{"compound": "Ti4ZnRh", "space_group": "P4/nmm, #129", "system": "P = 8 GPa", "method": "BEEF-vdW", "DOS within ~0.4 eV of EF [states/eV per atom]": 0.725}
{"compound": "YbMnIn5", "space_group": "P4/mmm, #123", "method": "HSE06 hybrid DFT", "remark": "4f moments left out", "net magnetization [μB/atom]": 0.5}